Relaxed structures from a DFT study of an Al vacancy near the interface of Si3N4 on the polar faces of Al0.25Ga0.75N

They can include metastable forms and reference structures, such as a clean host or a free molecule. Learned potentials proposed many of the starting structures, and made any amorphous part.

A periodic cell (Al39Ga110H42N292Si100, charge -2, net moment 1 μB), relaxed in HSE06:
583
Lattice="11.0371 11.4701 0 -11.9201 11.4701 0 -0.3003 -0.2072 23.7841" pbc="T T T"
H -4.191 10.329 0.017
H 7.269 10.319 0.012
N 0.041 6.635 0.53
N -1.721 12.672 0.472
N 9.758 12.674 0.466
N -0.401 18.101 0.528
N -2.304 4.411 0.673
N -2.746 15.881 0.674
N 0.753 3.524 0.831
N 2.123 8.904 0.843
N -0.915 9.684 0.825
N -7.172 11.079 0.765
N 4.305 11.078 0.77
N -4.928 13.451 0.796
N 6.549 13.452 0.793
N -8.086 14.187 0.824
N 3.39 14.186 0.831
N 0.309 14.994 0.835
N -5.829 16.499 0.759
N 5.65 16.497 0.761
N 1.684 20.372 0.837
N -1.355 21.153 0.814
N 3.102 5.811 0.95
N -3.171 7.374 0.915
N -6.234 8.043 0.906
N 5.245 8.045 0.908
N -10.281 11.888 0.935
N 2.66 17.277 0.946
N -3.614 18.846 0.911
N -4.008 10.424 1.003
N 7.467 10.422 0.995
N 1.195 11.889 0.954
Ga -3.178 13.972 1.245
Ga 8.302 13.971 1.239
Ga -1.337 7.86 1.334
Al -2.228 10.972 1.318
Al 9.251 10.969 1.304
Ga -1.777 19.331 1.329
Al 0.411 1.677 1.353
Ga -0.526 4.874 1.388
Ga -3.643 5.575 1.441
Al 4.765 6.271 1.448
Ga 1.79 7.053 1.372
Al 0.839 10.193 1.424
Ga -5.385 11.747 1.427
Ga 6.098 11.748 1.424
Ga -8.559 12.365 1.434
Ga 2.921 12.366 1.437
Al -0.036 13.151 1.358
Ga -6.233 14.662 1.397
Ga 5.246 14.663 1.397
Ga -0.968 16.346 1.394
Ga -4.085 17.048 1.438
Al 4.321 17.741 1.45
Ga 1.349 18.523 1.37
Al 0.4 21.665 1.418
Ga 2.586 4.098 1.452
Ga -4.491 8.633 1.538
Ga 6.99 8.633 1.541
Ga -7.577 9.334 1.493
Ga 3.902 9.331 1.495
Ga 2.138 15.57 1.456
N -2.689 2.522 3.242
N -2.249 10.941 3.231
N 9.224 10.939 3.214
N -3.126 13.99 3.247
N 0.363 1.756 3.266
N -0.516 4.853 3.297
N -1.375 7.845 3.291
N 0.862 10.08 3.328
N -0.082 13.23 3.271
N -0.955 16.321 3.305
N -1.815 19.313 3.281
N 0.423 21.552 3.318
N 2.582 4.06 3.393
N -3.652 5.549 3.363
N -6.652 6.33 3.366
N 4.828 6.335 3.365
N 1.734 7.117 3.365
N -4.528 8.614 3.443
N 6.95 8.618 3.445
N -7.576 9.326 3.411
N 3.898 9.325 3.417
N -5.395 11.678 3.369
N 6.086 11.679 3.368
N -8.425 12.428 3.373
N 3.052 12.429 3.381
N -6.259 14.795 3.351
N 5.22 14.795 3.353
N 2.134 15.529 3.4
N -4.092 17.022 3.358
N 1.292 18.582 3.357
Ga 0.808 3.528 3.947
Al 3.045 5.833 3.918
Ga -0.932 9.651 3.932
Ga -10.222 11.914 3.939
Ga 1.245 11.921 3.92
Ga -1.823 12.717 3.942
Ga 9.653 12.71 3.922
Ga -4.922 13.487 3.927
Ga 6.557 13.487 3.929
Al 2.599 17.305 3.924
Ga -1.371 21.122 3.926
Ga -2.273 4.289 3.95
Ga -0.032 6.61 3.992
Ga -3.148 7.344 3.979
Al -6.263 8.082 4.01
Al 5.219 8.082 4.013
Al 2.14 8.857 3.997
Ga -4.026 10.436 3.966
Ga 7.458 10.438 3.969
Ga 4.346 11.147 4.035
Ga -8.017 14.221 4
Ga 3.461 14.23 3.989
Ga 0.361 14.997 3.967
Ga -2.716 15.762 3.952
Al -5.83 16.53 3.969
Al 5.647 16.53 3.974
Ga -0.472 18.086 3.996
Ga -3.584 18.817 3.977
Al 1.7 20.326 3.994
Ga -7.14 11.15 4.052
N 3.002 5.855 5.839
N -5.809 16.524 5.847
N 2.561 17.313 5.845
N -1.393 1.226 5.863
N 0.779 3.56 5.89
N -2.223 4.301 5.899
N -5.368 5.043 5.857
N -0.029 6.564 5.939
N -3.139 7.359 5.912
N -6.277 8.124 5.883
N 5.194 8.137 5.888
N -9.302 8.844 5.871
N 2.166 8.858 5.896
N -0.94 9.653 5.88
N -4.047 10.451 5.91
N 7.421 10.46 5.917
N -10.215 11.932 5.902
N 1.252 11.935 5.891
N -1.822 12.701 5.891
N -4.926 13.433 5.889
N 6.545 13.431 5.897
N -8.025 14.223 5.931
N 3.453 14.223 5.928
N 0.333 15.019 5.918
N -2.666 15.775 5.897
N -0.47 18.036 5.939
N -3.583 18.836 5.905
N -1.397 21.126 5.854
N -7.109 11.13 5.99
N 4.368 11.134 5.983
Ga 0.39 1.734 6.487
Ga -2.713 2.495 6.512
Ga 2.573 4.056 6.509
Al -0.489 4.802 6.524
Ga -3.602 5.558 6.501
Ga -6.704 6.324 6.519
Ga 4.779 6.325 6.512
Al 1.725 7.098 6.491
Ga -1.365 7.876 6.537
Ga -4.503 8.645 6.507
Ga 6.981 8.647 6.505
Al -7.588 9.359 6.514
Al 3.897 9.368 6.523
Ga 0.832 10.15 6.55
Ga -2.266 10.919 6.544
Ga 9.22 10.915 6.541
Al -5.366 11.685 6.524
Al 6.108 11.685 6.532
Ga -3.159 13.974 6.517
Ga -6.247 14.736 6.527
Ga 5.227 14.732 6.534
Ga 2.128 15.529 6.527
Al -0.936 16.283 6.528
Ga -4.044 17.037 6.498
Al 1.286 18.576 6.504
Ga -1.802 19.361 6.547
Ga -10.648 10.135 6.594
Ga 3.011 12.439 6.565
Ga -0.058 13.214 6.56
Ga -8.479 12.438 6.677
N 0.186 1.938 8.398
N -0.484 4.809 8.42
N -3.647 5.551 8.436
N 1.727 7.106 8.38
N -4.527 8.62 8.448
N 6.941 8.631 8.446
N -7.545 9.305 8.392
N 3.921 9.336 8.411
N -5.315 11.679 8.412
N 6.092 11.688 8.434
N -0.928 16.263 8.42
N -4.084 17.036 8.427
N 1.304 18.536 8.385
N -2.742 2.508 8.453
N 2.625 4.037 8.464
N -6.644 6.308 8.476
N 4.831 6.333 8.468
N -1.373 7.917 8.477
N 0.849 10.194 8.52
N -2.248 10.914 8.491
N 9.206 10.912 8.49
N 2.981 12.472 8.525
N -0.024 13.173 8.527
N -3.156 13.977 8.454
N -6.23 14.809 8.468
N 5.183 14.756 8.49
N 2.171 15.469 8.483
N -1.842 19.364 8.476
N 0.359 21.494 8.452
N -8.288 12.549 8.572
Ga -2.273 4.308 9.033
Ga -0.037 6.615 9.031
Ga -3.165 7.359 9.023
Al -6.259 8.088 9.031
Al 5.224 8.1 9.03
Ga -7.122 11.113 8.985
Ga -2.721 15.788 9.027
Ga -0.474 18.094 9.019
Ga -3.604 18.834 9.02
Ga -1.436 1.212 9.137
Al -5.37 5.033 9.055
Ga 3.031 5.831 9.093
Ga -9.349 8.894 9.105
Ga 2.156 8.863 9.112
Ga -4.032 10.404 9.085
Ga 7.431 10.406 9.083
Ga 4.311 11.137 9.065
Ga -1.835 12.709 9.11
Ga -4.944 13.47 9.088
Ga 6.527 13.471 9.093
Al 3.452 14.229 9.105
Al -7.961 14.282 9.055
Ga 0.398 14.993 9.13
Al -5.795 16.531 9.052
Ga 2.581 17.283 9.094
Ga 0.886 3.561 9.164
Ga -0.916 9.698 9.197
Al 1.273 11.928 9.166
Ga -1.31 21.183 9.189
N -5.351 4.999 10.949
N -3.139 7.38 10.931
N -6.27 8.084 10.922
N 5.206 8.099 10.917
N -7.216 11.028 10.938
N -5.8 16.486 10.937
N -0.463 18.112 10.949
N -3.588 18.853 10.931
N -2.282 4.311 10.958
N 2.962 5.843 11.037
N -0.02 6.646 10.955
N -4.054 10.407 11.04
N 7.425 10.416 11.047
N 4.261 11.054 11.005
Ga -8.6 12.394 11.011
N 3.455 14.236 11.005
N -8.014 14.259 10.966
N -2.735 15.785 10.951
N 2.523 17.308 11.043
N -1.428 1.296 11.06
N 0.824 3.505 11.133
N -9.307 8.809 11.091
N 2.174 8.811 11.08
N 1.238 11.924 11.086
N -1.86 12.767 11.053
N -4.896 13.445 11.06
N 6.586 13.453 11.063
N 0.371 14.968 11.127
N -0.93 9.758 11.215
N -1.373 21.216 11.216
Ga -0.507 4.864 11.532
N -10.291 11.951 11.495
Ga -0.962 16.342 11.52
Al -2.702 2.577 11.587
Ga -3.618 5.618 11.587
Ga -6.7 6.274 11.562
Ga 4.78 6.28 11.559
Ga -1.385 7.902 11.608
Ga -4.504 8.6 11.573
Ga 6.982 8.601 11.565
Al -7.566 9.273 11.599
Al 3.922 9.274 11.601
Ga -5.491 11.63 11.586
Ga 6.023 11.639 11.594
Al -0.099 13.181 11.643
Al -3.152 14.049 11.575
Ga 5.22 14.7 11.629
Ga -4.073 17.093 11.581
Ga -1.824 19.377 11.597
Al 0.331 1.724 11.731
Al 1.671 7.069 11.678
Ga 9.143 11.014 11.74
Ga 3.025 12.439 11.704
Ga -6.258 14.704 11.663
Al 1.225 18.552 11.675
Ga 2.616 4.038 11.792
Ga -2.371 11.034 11.768
Ga 2.153 15.532 11.782
Ga -10.532 10.142 11.897
Ga 0.932 10.12 11.864
H -0.201 12.976 13.222
H -0.055 1.741 13.286
H 3.245 12.581 13.287
N -2.584 2.951 13.395
N -5.853 11.343 13.4
N 5.655 11.498 13.43
N -2.985 14.419 13.38
N -0.681 5.19 13.46
N -3.4 5.763 13.502
N -6.469 6.083 13.461
N 4.976 6.159 13.457
N -1.492 7.806 13.501
N -4.506 8.255 13.457
N 6.977 8.3 13.459
N -1.138 16.664 13.452
N -3.854 17.247 13.496
N -1.934 19.278 13.497
N 1.388 7.161 13.551
N -7.429 8.653 13.567
N 4.047 8.727 13.559
H -7.83 12.827 13.578
N 0.951 18.588 13.557
N 2.966 4.281 13.664
N 5.121 14.599 13.74
N -6.3 14.742 13.677
N 2.496 15.733 13.665
N 1.555 9.838 13.819
N -2.928 11.471 13.803
N 8.575 11.476 13.819
H -0.013 4.53 13.885
Si -2.33 4.56 13.938
H -7.217 9.593 13.938
H 4.239 9.664 13.944
N -9.908 9.772 13.866
H 6.094 14.856 13.944
H -5.338 14.969 13.928
Si -2.784 16.036 13.923
H -0.477 15.997 13.87
Si -3.089 7.403 14.011
Si -5.998 7.598 14.048
Si 5.477 7.649 14.039
Si -3.531 18.885 14.004
Si -0.217 6.834 14.116
Si -0.662 18.302 14.11
Si -7.336 16.139 14.193
Si 4.096 16.11 14.219
H 0.437 2.675 14.301
Si 2.375 8.357 14.313
Si -6.533 12.713 14.323
H -0.013 14.117 14.302
Si 1.938 19.783 14.333
H -2.191 10.987 14.355
H 9.316 10.981 14.361
Si -4.57 11.189 14.482
Si 6.956 11.193 14.493
Si 5.174 12.823 14.462
Si -3.153 13.194 14.555
Si 8.402 13.194 14.573
N 0.572 3.395 15.031
N 0.093 14.848 15.015
Si 2.199 3.896 15.128
Si -10.562 10.589 15.128
Si 0.88 10.609 15.113
N -4.75 12.847 15.07
Si 1.714 15.365 15.127
N 6.819 12.856 15.165
N -10.387 12.267 15.38
N 1.063 12.279 15.387
N -0.821 10.649 15.537
N -1.236 22.115 15.542
N -2.262 4.319 15.606
N -2.735 15.795 15.593
N -3.017 7.849 15.718
N -8.544 14.199 15.727
N 2.912 14.208 15.715
N -3.462 19.329 15.716
N -1.375 1.842 15.773
N -5.791 7.637 15.763
N 5.679 7.669 15.754
N -4.895 10.173 15.803
N 6.582 10.185 15.795
N -7.292 11.868 15.822
N 4.211 11.946 15.773
N -1.867 13.304 15.762
N -0.384 6.787 15.871
N -7.213 16.307 15.942
N -0.837 18.254 15.868
Si -0.847 3.46 16.03
N -8.671 8.022 16.032
N 2.8 8.061 16.007
Si -1.334 14.922 16.018
N 4.244 16.298 15.952
Si -0.086 0.808 16.122
Si -0.575 12.283 16.126
Si 2.567 12.647 16.146
H -2.415 5.114 16.209
Si -8.888 12.631 16.159
H -2.887 16.591 16.195
N 1.958 5.253 16.264
Si -4.45 8.587 16.29
Si 7.029 8.594 16.29
N 1.488 16.708 16.262
Si -1.674 7.581 16.748
Si 4.365 7.938 16.747
Si -2.117 19.057 16.746
Si -7.103 7.91 16.762
N -10.185 10.028 16.782
N 1.274 10.032 16.754
Si -6.225 10.843 16.788
Si 5.263 10.871 16.778
Si -7.371 14.809 16.827
Si 4.078 14.809 16.844
H -5.553 13.464 16.862
H 5.962 13.526 16.927
Si 0.5 5.748 17.006
Si 0.032 17.213 17.005
Si 3.456 5.39 17.052
Si 2.983 16.857 17.061
Si -0.377 10.207 17.153
Si -0.802 21.675 17.16
Si 2.502 9.17 17.443
N -7.225 9.538 17.42
N 4.235 9.585 17.384
N -0.409 4.218 17.477
Si -8.963 9.148 17.457
N -0.876 15.677 17.464
N -6.221 13.812 17.56
N 5.237 13.829 17.583
H -4.671 6.049 17.702
H -5.116 17.53 17.696
N -1.18 8.915 17.792
N -9.348 12.836 17.798
N 2.143 12.818 17.796
N -1.62 20.386 17.793
N -0.149 0.32 17.861
N -2.078 6.433 17.946
N -0.606 11.791 17.859
N -2.524 17.908 17.944
N 4.054 6.709 17.951
N -4.392 8.757 18.012
N 7.077 8.774 18.008
N -5.069 11.58 18.038
N 6.399 11.595 18.037
N 3.611 18.152 17.964
N 3.522 4.009 18.066
N 3.044 15.469 18.067
H -9.913 12.107 18.204
H 1.567 12.09 18.187
N 0.602 6.748 18.442
N 0.157 18.207 18.442
H -3.174 13.609 18.499
H 8.313 13.617 18.506
Si -3.994 17.47 18.648
Si -3.548 5.995 18.652
Si -4.112 10.351 18.73
Si 7.366 10.365 18.731
Si -9.245 14.212 18.79
Si 2.224 14.195 18.8
Si -1.415 3.894 18.908
Si -1.87 15.36 18.904
N -1.832 2.213 18.984
Si -6.002 12.75 18.991
Si 5.46 12.752 19.011
N -2.287 13.679 18.99
N -3.125 4.431 19.201
Si -0.911 6.516 19.227
N -9.373 8.834 19.198
N 2.106 8.849 19.185
N -3.572 15.907 19.197
Si -1.357 17.983 19.227
Si -1.114 0.688 19.272
Si -1.568 12.155 19.279
N -2.505 10.668 19.363
N 8.974 10.675 19.357
Si -1.372 9.297 19.489
Si -1.813 20.769 19.489
Si -4.982 8.12 19.57
Si 6.498 8.13 19.567
Si 4.27 6.283 19.667
Si 3.827 17.745 19.677
N 1.296 3.039 19.82
Si 1.601 7.268 19.785
N -6.939 11.414 19.807
N 4.535 11.409 19.814
N 0.851 14.497 19.826
Si 1.156 18.729 19.79
N -0.551 4.984 19.938
N -0.997 16.445 19.931
N -8.127 13.778 19.996
N 3.365 13.766 19.988
N -6.498 16.385 20.032
N 4.979 16.374 20.034
N 2.562 5.866 20.127
N -3.982 6.858 20.106
N -6.586 7.919 20.129
N 4.892 7.932 20.121
N 2.114 17.324 20.133
N -4.426 18.337 20.1
N -1.583 7.775 20.172
N -4.843 9.748 20.171
N 6.637 9.758 20.171
N -5.533 13.962 20.212
N 5.951 13.955 20.226
N -2.024 19.245 20.172
Si -4.377 4.056 20.294
Si -4.822 15.529 20.29
N -0.028 9.89 20.441
Si -9.76 10.061 20.426
Si 1.716 10.063 20.424
N -9.782 11.787 20.364
N 1.693 11.789 20.365
N -0.47 21.36 20.444
Si 1.123 4.662 20.467
Si 0.677 16.126 20.466
Si -6.696 9.745 20.648
Si -8.148 12.21 20.648
Si -7.032 14.843 20.606
Si 4.45 14.836 20.614
Si 4.783 9.744 20.651
Si 3.326 12.203 20.657
Si 1.131 1.605 20.9
Si 0.681 13.07 20.908
N -0.488 0.94 20.996
H -0.386 10.703 20.955
N -0.936 12.405 21
H -0.825 22.177 20.953
Si -2.788 7.373 21.319
H 0.149 8.224 21.35
Si -3.231 18.845 21.317
N 0.696 7.366 21.401
N 0.25 18.829 21.403
H -0.293 19.69 21.351
N -8.336 9.889 21.518
N 3.14 9.891 21.52
Si -4.218 10.088 21.766
Si 7.263 10.094 21.766
N -4.132 4.321 22.033
N -3.547 11.743 22.023
N 7.934 11.747 22.019
N -4.574 15.791 22.03
N 0.773 4.831 22.182
N -1.936 6.03 22.213
N -3.28 8.741 22.177
N 8.197 8.743 22.173
N 0.324 16.295 22.18
N -2.38 17.499 22.211
N -5.947 10.151 22.252
N 5.531 10.152 22.254
H -4.352 12.288 22.35
H 7.131 12.293 22.346
N -7.85 12.412 22.327
N 3.623 12.411 22.334
N -7.41 15.117 22.265
N 4.066 15.112 22.27
Si -1.664 1.256 22.373
N 1.668 2.302 22.389
N -1.37 3.036 22.379
H -6.014 6.137 22.391
H 5.471 6.141 22.392
Si -2.111 12.723 22.379
N 1.222 13.767 22.396
N -1.815 14.502 22.382
Si -0.169 6.24 22.491
Si -0.614 17.707 22.493
Si -2.521 4.405 22.686
Si -2.965 15.874 22.686
Si -7.426 10.831 22.801
Si 4.051 10.829 22.805
Si -6.156 16.219 22.789
Si 5.321 16.218 22.791
Si 0.37 3.35 22.893
Si -8.497 13.884 22.888
Si 2.977 13.883 22.895
Si -0.077 14.818 22.896
H 1.892 8.686 23.608
H -1.263 9.458 23.587
H 1.454 20.154 23.602
H -1.697 20.926 23.577
H -3.522 7.329 23.69
H -6.505 7.887 23.672
H 4.974 7.891 23.674
H -3.968 18.804 23.687
